AgAu5In2 (C2) by r²SCAN (remark: doubtful: the cell and its end members may not have kept one structure) -> ΔE_mix vs. I4/mmm Ag₃In and I4/mmm Au₃In -19.93 meV per atom